{"compound": "indium gallium oxide (amorphous, 1 In per 1 Ga)", "system": "In atom (neighbours O at 2.07, 2.10, 2.10, 2.16 and 2.26 Å; nearest metal In at 3.17 Å; 5.02 Å from the defect) at an O vacancy (charge +1; the missing O was bonded to 1 In and 2 Ga; nearest metals In at 1.5 Å, Ga at 1.8 Å, Ga at 3.5 Å, Ga at 3.5 Å and In at 3.5 Å)", "method": "r2SCAN meta-GGA", "remark": "a learned potential made the glass; this form is never the stable one in HSE06", "net s spin on the atom (in its PAW sphere) [electrons]": 0.002, "net p spin on the atom (in its PAW sphere) [electrons]": 0.002, "net d spin on the atom (in its PAW sphere) [electrons]": 0.001}
{"compound": "a 6-atom Rh cluster on monolayer h-BN", "system": "lowest form found, unreacted with the surface", "method": "HSE06+D3(BJ)//r2SCAN+rVV10", "remark": "the same calculation in r2SCAN+rVV10 missed its lab check; the program warned about an electronic state", "binding energy per atom against isolated adatoms (positive if bound) [eV]": 1.67, "binding energy per atom against free atoms (positive if bound) [eV]": 2.56, "energy to split into adsorbed clusters of 4 and 2 atoms [eV]": 3.15}
{"compound": "wurtzite AlN", "space_group": "P63mc", "system": "vacancy of N, net spin 1 μB at charge +2 and 0 μB at charge +1", "method": "HSE06 hybrid DFT", "remark": "such barriers missed their lab check, and real ones can be far lower", "classical capture barrier from the configuration-coordinate curves (hole capture at charge +1) [eV]": 0.00, "Marcus capture barrier (hole capture at charge +1) [eV]": 0.01}
{"compound": "MoO2Cl2(ads) → MoO2Cl(ads) + Cl(ads) on the Mo(110) surface", "method": "rev-vdW-DF2", "remark": "this method missed its lab check; it probably has a faster way to split", "activation barrier from the adsorbed reactant [eV]": 0.50, "energy of the transition state relative to the gas-phase reactant [eV]": -4.49}
{"compound": "exchange reaction YCl3(g) + BH3(g) → YHCl2(g) + BH2Cl(g)", "method": "collision-limit rate theory on ωB97M-V//ωB97X-D3(BJ)", "remark": "not checked against measurements; no saddle was found, and the real rate may be far lower; the pair may be trapped as a complex", "log10 of an upper bound on the rate constant in cm³ molecule⁻¹ s⁻¹ (100 °C, high-pressure limit)": -26.1, "log10 of an upper bound on the rate constant in cm³ molecule⁻¹ s⁻¹ (200 °C, high-pressure limit)": -22.1, "log10 of an upper bound on the rate constant in cm³ molecule⁻¹ s⁻¹ (300 °C, high-pressure limit)": -19.6, "log10 of an upper bound on the rate constant in cm³ molecule⁻¹ s⁻¹ (400 °C, high-pressure limit)": -17.7}
{"compound": "TiBr4 adsorbed on bare cubic TaN(100), distorted", "system": "coverage 0.65 per nm², intact", "method": "r2SCAN+rVV10", "remark": "the thin slab distorts; the surface is metastable, as it has a lower form", "shortest bond from adsorbate Ti to surface Ta [Å]": 2.80, "shortest bond from adsorbate Br to surface Ta [Å]": 2.62, "shortest bond from adsorbate Ti to surface N [Å]": 2.03, "largest change in Br-Ti bond length on adsorption [Å]": 0.308}
{"compound": "low-density a-InGaZnO4 model with ρ = 5.24 g·cm⁻³", "system": "O atom (bonded to 2 In and 2 Zn; 3.51 Å from the defect) at interstitial H (charge -1; as a hydroxyl; nearest metals In at 2.6 Å, Zn at 2.6 Å, Ga at 3.0 Å, Ga at 3.0 Å and Ga at 3.1 Å)", "method": "HSE06 on r2SCAN geometries", "remark": "such values missed their lab check; a learned potential made the glass; metals trap two of the electrons, and in HSE06 such forms are almost never as stable as charge +1", "quadrupole coupling C_Q of ¹⁷O [MHz]": -1.89}
{"compound": "AlCu3", "space_group": "Pmmn, No. 59", "system": "0.2 at.% off stoichiometry on the Al-rich side, lattice constants a < b", "method": "r2SCAN + dilute-defect thermodynamics", "remark": "this method missed its lab check on diffusion in compounds", "effective activation energy at 300 °C of diffusion by the Al vacancy, formation plus migration (along b) [eV]": 2.74, "effective activation energy at 300 °C of diffusion by the Cu vacancy, formation plus migration (along b) [eV]": 1.80, "effective activation energy at 300 °C of diffusion by the Cu antisite-vacancy pair, formation plus migration (along b) [eV]": 3.25, "effective activation energy at 300 °C of diffusion by the Cu interstitial, formation plus migration (along b) [eV]": 3.40}
{"compound": "gas-phase ion-pair formation e⁻ + Nb(NtBu)Br → Nb(NtBu)⁺ + Br⁻ + e⁻", "method": "B2GP-PLYP-D3(BJ)//ωB97X-D3(BJ)", "remark": "not checked against measurements", "thermochemical threshold energy at 0 K [eV]": 7.38}
{"compound": "Cl substituting for Al at the Σ11 (113)[1-10] symmetric tilt grain boundary in L12 Al3Sc", "system": "boundary loaded with 0.9 solute atoms per nm²", "method": "RPBE", "remark": "not checked against measurements", "segregation energy from the same sort of site in bulk Al3Sc (negative if bound) (most stable site) [eV]": -1.28}
{"compound": "homogeneous gas reaction in which Rh(CH2CHCH2)(CO)2 oxidatively adds CH3CH2I to afford Rh(CH2CHCH2)(C2H5)I(CO)2", "method": "PW6B95-D3(BJ)//ωB97X-D3(BJ)", "remark": "the same calculation in ωB97M-V missed its lab check on transition metals' reaction enthalpies", "reaction enthalpy at 298 K [kJ/mol]": -11.6}
{"compound": "β-Si3N4", "system": "C_Si, charge +1, spin 1/2, about Cs symmetry, nucleus: N with 3 Si at 1.73 to 1.75 Å, 2.77 Å from the atom with the most spin, mean of 2 alike", "method": "r2SCAN on HSE06 geometries", "remark": "in a test radical the isotropic part was over 25% off the all-electron value", "isotropic ¹⁴N hyperfine coupling a [MHz]": 8.26, "axial ¹⁴N hyperfine coupling b (A∥ = a + 2b) [MHz]": 4.43}
{"compound": "gaseous SiCl3(OMe)", "system": "name: trichloro(methoxy)silane", "method": "binary-encounter-Bethe (BEB) theory on Hartree-Fock orbitals with an ωB97M-V threshold", "remark": "not checked against measurements", "total electron-impact ionization cross section at 100 eV [Å²]": 14.7, "total electron-impact ionization cross section at 200 eV [Å²]": 11.7, "total electron-impact ionization cross section at 500 eV [Å²]": 6.85, "total electron-impact ionization cross section at 1000 eV [Å²]": 4.14}
{"compound": "SiC", "space_group": "F-43m, No. 216", "system": "coherent (111) twin boundary, rotational twin, 2% biaxial compressive strain in-plane, periodic images 36 Å apart", "method": "r2SCAN meta-GGA", "remark": "not checked against measurements; a shift away from the gap comes only from the repetition; not converged with the faults' spacing", "calculated band gap narrowing [eV]": -0.057, "valence band edge relative to the perfect crystal's [eV]": 0.015, "conduction band edge relative to the perfect crystal's [eV]": 0.072}
{"compound": "m-HfO2", "system": "N_O, three-coordinate oxygen site, charge state -1, without electron-phonon scattering, orientationally averaged", "method": "HSE06 (partly with r2SCAN force constants) + T-matrix and Boltzmann transport", "remark": "the same calculation in r2SCAN missed its lab check on dopants that give free carriers; the defect's scattering is probably a little low; the host's anharmonic force constants fit less well than usual", "lattice thermal conductivity at 300 K (1e17 defects/cm³) [W/(m K)]": 13.1, "lattice thermal conductivity at 300 K (1e18 defects/cm³) [W/(m K)]": 13.1, "lattice thermal conductivity at 300 K (1e19 defects/cm³) [W/(m K)]": 13.0, "lattice thermal conductivity at 300 K (1e20 defects/cm³) [W/(m K)]": 12.7, "lattice thermal conductivity at 300 K (1e21 defects/cm³) [W/(m K)]": 10.6}
{"compound": "the gas-phase dissociative ionization e⁻ + GeMeEt → GeEt + CH3⁺ + 2 e⁻", "method": "B2GP-PLYP-D3(BJ)//ωB97X-D3(BJ)", "remark": "not checked against measurements", "thermochemical threshold energy at 0 K [eV]": 12.46}
{"compound": "hydrogenated amorphous silicon nitride (a-SiN:H, 20 at.% H, Si44N62H26 supercell)", "system": "reaction Si-H + NH3 → Si-NH2 + H2 of one molecule with one Si-H bond, single site chosen for low product energy, bond length: 1.49 Å, attacked Si coordination: 1 H + 3 N, leaving H coordination: 1 Si", "method": "r2SCAN on r2SCAN+rVV10 geometries", "remark": "the same calculation in r2SCAN+rVV10 missed its lab check on reaction energies; the glass is a bond-switching model; other bonds change too", "reaction energy (from the free gas and the empty glass, with the by-product removed to the gas, negative if favourable) [eV]": -0.75}
{"compound": "the reaction SiH2OH* → SiHOH* + H* on Ru/Si-terminated CsCl-type RuSi(110)", "method": "rev-vdW-DF2", "Si-H distance in the transition state (breaking bond) [Å]": 3.53, "magnitude of the transition state's imaginary frequency (rigid slab) [cm-1]": 459, "net Bader charge on the adsorbate in the transition state [e]": 0.20, "zero-point correction to the forward barrier [eV]": -0.09}
{"compound": "amorphous In-Ga-Zn oxide (In:Ga:Zn = 2:3:1)", "system": "In atom (neighbours O at 2.11, 2.11, 2.12, 2.19 and 2.25 Å; nearest metal In at 3.14 Å; 2.17 Å from the defect) at an O vacancy (charge +1; the missing O was bonded to 3 In; nearest metals In at 1.7 Å, In at 2.2 Å, In at 2.3 Å, Ga at 3.1 Å and Zn at 3.4 Å)", "method": "LAK on r2SCAN geometries", "remark": "a learned potential made the glass; this form is never the stable one in HSE06", "net s spin on the atom (in its PAW sphere) [electrons]": 0.010, "net p spin on the atom (in its PAW sphere) [electrons]": 0.008, "net d spin on the atom (in its PAW sphere) [electrons]": 0.006}
{"compound": "C", "space_group": "Fd-3m", "system": "B on C's site next to a vacancy of C, in its lowest form at each charge", "method": "DD-r2SCAN", "transition level above valence band (+1/0) [eV]": 0.79, "pressure coefficient of the transition level's height above the valence band (+1/0) [meV/GPa]": 1, "pressure coefficient of the transition level's depth below the conduction band (+1/0) [meV/GPa]": 4}
{"compound": "scission of surface-bound SiCl(CH3)2 into surface-bound SiClCH3 and CH3 on Ir(111)", "method": "rev-vdW-DF2", "Si-C distance in the transition state (breaking bond) [Å]": 2.05, "magnitude of the transition state's imaginary frequency (rigid slab) [cm-1]": 99, "net Bader charge on the adsorbate in the transition state [e]": 0.59, "zero-point correction to the forward barrier [eV]": -0.03}
{"compound": "amorphous indium gallium zinc oxide with an atomic ratio of In:Ga:Zn = 1:1:2", "system": "In atom (bonded to 4 O; to 5 O without the defect; 2.91 Å from the defect) at an O vacancy (charge 0; the missing O was bonded to 3 In and 1 Zn; nearest metals In at 1.8 Å, Zn at 1.8 Å, In at 2.2 Å, In at 2.9 Å and Zn at 3.7 Å)", "method": "r2SCAN meta-GGA", "remark": "such values missed their lab check, which had only other elements; a learned potential made the glass", "quadrupole coupling C_Q of ¹¹⁵In [MHz]": -393, "field-gradient asymmetry η": 0.62}
{"compound": "scission of surface-bound Ru(PF2)(PF3) into surface-bound Ru(PF2) and PF3 on Ru(0001)", "method": "rev-vdW-DF2", "remark": "this method puts whole depositions too far uphill", "reaction energy (each species adsorbed separately) [eV]": 0.02}
{"compound": "gaseous SiHF2I", "system": "name: difluoroiodosilane", "method": "ωB97X-D3(BJ)", "H-Si-I angle [degrees]": 112}
{"compound": "substitutional Rh on the Zr site in amorphous Ni50Zr50", "system": "arithmetic mean over sites", "method": "RPBE on r2SCAN geometries", "remark": "not checked against measurements; a learned potential made the glass; only 1 site gave a value; sites were chosen for an easy hop of the host's atom", "binding energy to a neighbouring Zr vacancy (positive if they attract) [eV]": -0.20, "barrier to hop into a neighbouring Zr vacancy [eV]": 0.72}
{"compound": "gas-phase dissociative electron attachment e⁻ + c-C4HF7 → c-C4F7⁻ + H", "system": "parent molecule: heptafluorocyclobutane", "method": "ωB97M-V//ωB97X-D3(BJ)", "remark": "not checked against measurements", "thermochemical threshold energy at 0 K [eV]": 1.09}
{"compound": "bare α-Al2O3(0001)", "system": "N atom (in C9H24HfN3; bonded to 2 C and Hf) of the adsorbed product of the step Hf(NEtMe)4 → Hf(NEtMe)3* + NEtMe*, coverage 0.73 per nm²", "method": "r2SCAN+rVV10", "remark": "the product may have lower forms", "bond length N-C [Å]": 1.46, "bond length N-Hf [Å]": 2.00, "height above the adsorbate-free surface's top heavy atom [Å]": 2.9}
{"compound": "bixbyite In2O3", "system": "N_O-N_O associate, charge +3, spin 1/2, about C1 symmetry, nucleus: In with 4 O at 2.06 to 2.12 Å and 2 N at 2.34 to 2.40 Å, 2.4 Å from the atom with the most spin", "method": "DD-PBE0 on HSE06 geometries", "quadrupole coupling eQVzz/h of ¹¹⁵In [MHz]": 489, "net spin on the atom (in its Voronoi cell) [electrons]": 0.009}
{"compound": "vitreous TiO2", "system": "reaction Ti-O + H2 → Ti-H + H-O of one molecule with one Ti-O bond, lowest of all such bonds tested", "method": "PBE0-D3(BJ) on r2SCAN+rVV10 geometries", "remark": "barely checked against measurements; a learned potential made the glass; probably about 0.2 eV too low, to judge by coupled cluster on molecules; the search is unsure in glasses with a metal; reducing the cations instead may be far more favourable; the attacked bond doesn't fully break", "transition-state energy (relative to the free gas and the empty glass) [eV]": 1.09}
{"compound": "dissociation of protonated C6H9NO6 in water (C6H10NO6⁺ ⇌ C6H9NO6 + H⁺)", "system": "ligand, in any protonation state: nitrilotriacetate", "method": "ωB97M-V/SMD//B3LYP-D4 with 12 explicit outer waters", "remark": "the method's mean absolute error on like measurements is 1.1 log units; a structure keeps a stray imaginary mode", "pKa at 25 °C": 1.4, "standard Gibbs energy of reaction at 25 °C [kJ/mol]": 7.8}
{"compound": "the gas-phase dissociation InCl(OEt)⁺ → In(OEt)⁺ + Cl", "method": "ωB97M-V//ωB97X-D3(BJ)", "remark": "not checked against measurements; the ion is at best metastable", "dissociation energy at 0 K [eV]": 2.69}
{"compound": "amorphous indium gallium zinc oxide with an atomic ratio of In:Ga:Zn = 1:4:1", "system": "Ga atom (bonded to 4 O at 1.82 to 1.85 Å), melt-quench model no. 1, without defects", "method": "LAK on r2SCAN geometries", "remark": "such values missed their lab check; a learned potential made the glass", "quadrupole coupling C_Q of ⁷¹Ga [MHz]": 19.5}